DFT results

PET-OMat-S+D3(BJ) (machine-learned potential) predicts that Mo3 S8 W1 (space group Cmcm) has a VRH shear modulus G of 36.82 GPa, a Young's modulus (Voigt–Reuss–Hill average) of 91.86 GPa, a maximum phonon frequency at Γ (simulation cell) of 459.0 cm-1, an E − E(Pmm2 ordering) of -0.085 meV/atom and a VRH Poisson's ratio of 0.247.